Task: estimate the r²SCAN+U result for monoclinic AlCrW<sub>2</sub>O<sub>8</sub> in P2/c, monoclinic.
Answer: shear modulus 107 GPa, Young's modulus (Y) 279 GPa, Poisson's ratio ν 0.30, density 7.74 g/cm^3, incompressibility K 230 GPa and elastic anisotropy index Aᵁ 0.28

Q: What does r2SCAN give for orthorhombic Mg<sub>3</sub>In<sub>2</sub>Al in Cmmm, orthorhombic?
A: The number of electrons in occupied 5s states per In atom is 1.4, the occupied In 5s band center relative to the Fermi level is -5.55 eV, the number of electrons in occupied 5p states per In atom is 2.8, the occupied In 5p band center relative to the Fermi level is -3.07 eV, the number of electrons in occupied 3p states per Al atom is 2.8 and the occupied Al 3p band center relative to the Fermi level is -3.04 eV.

Task: estimate the r²SCAN+rVV10 result for triclinic C<sub>18</sub>H<sub>15</sub>F<sub>3</sub>O<sub>2</sub>S<sub>2</sub> in P-1, triclinic.
Answer: mean Bader basin volume V<sub>Bader</sub> of C 9.9 Å^3, mean Bader basin volume V<sub>Bader</sub> of H 6.0 Å^3, mean Bader basin volume V<sub>Bader</sub> of O 16.1 Å^3, mean Bader basin volume V<sub>Bader</sub> of S 26.0 Å^3 and mean Bader basin volume V<sub>Bader</sub> of F 15.0 Å^3

Q: What does r2SCAN give for tetragonal U<sub>2</sub>Ni<sub>2</sub>In in P4/mbm, tetragonal?
A: The magnitude of the In quadrupole coupling constant is 102 MHz and the highest-frequency In NQR line is 17.0 MHz.